| Compound | Symmetry | System | Theory | Result |
|---|---|---|---|---|
| Sr2IrPdO6 | P-1, #2 | - | DFT-PBEsol | N(E) within ~0.4 eV of EF 0.439 states/eV per atom; spin polarisation near the Fermi level -17.15 %; largest local magnetic moment (spin contribution) 0.973 Bohr magnetons |
| IrRh3Cu3 | P63/m | neutral Ir vacancy, 28-atom cell | DFT (LDA) | N(E) within ~0.4 eV of EF 1.096 states/eV per atom |
| Rb2WF4Cl2 | C2/m, #12 | - | r²SCAN+D3(BJ) | N(E) within ~0.4 eV of EF 0.636 states/eV per atom |
| RuIr2Co | I-4m2 | - | HISS | N(E) within ~0.4 eV of EF 0.712 states/eV per atom |
| Nb4O5 | P42/nmc, #137 | - | r²SCAN+SOC | N(E) within ~0.4 eV of EF 0.294 states/eV per atom |
| Ca3Sc3ZnS8 | R-3m, #166 | - | DFT (LDA) | N(E) within ~0.4 eV of EF 0.249 states/eV per atom |
| HfNb2IrO8 | Cmmm, #65 | neutral Hf on the Nb site (Hf_Nb), 24-atom cell | DFT-HSE06 | N(E) within ~0.4 eV of EF 0.063 states/eV per atom |
| InCoTiS3 | P21/m | neutral Co vacancy, 36-atom cell | DFT-r2SCAN | N(E) within ~0.4 eV of EF 0.276 states/eV per atom; spin polarisation near the Fermi level -26.87 %; net spin magnetization integrated over the cell 8.997 Bohr magnetons; largest local magnetic moment (spin contribution) 1.890 Bohr magnetons |
| Fe6Co3Pt2Ni | P4mm | Cu substituting for Co (14-fold site), 16.7% Cu | DFT-r2SCAN | N(E) within ~0.4 eV of EF 0.645 states/eV per atom; spin polarisation near the Fermi level -60.42 %; net spin magnetization integrated over the cell 49.02 Bohr magnetons; largest local magnetic moment (spin contribution) 3.335 Bohr magnetons |
| RhCo8 | I4/mmm, #139 | neutral Rh on the Co site (Rh_Co) (next to 11 Co and 1 Rh), 27-atom cell | DFT-r2SCAN | N(E) within ~0.4 eV of EF 0.807 states/eV per atom; spin polarisation near the Fermi level -63.00 %; largest local magnetic moment (spin contribution) 1.982 Bohr magnetons |
| Ca2MgCu4 | I4/mcm, #140 | Sc atom occupying a Mg lattice site (Sc_Mg), 1 in 4 | DFT (LDA) | N(E) within ~0.4 eV of EF 0.527 states/eV per atom |
| layered perovskite SRO214 | - | Bi atom occupying a Ru lattice site (Bi_Ru), 1 in 5 | r²SCAN+rVV10 | N(E) within ~0.4 eV of EF 0.368 states/eV per atom |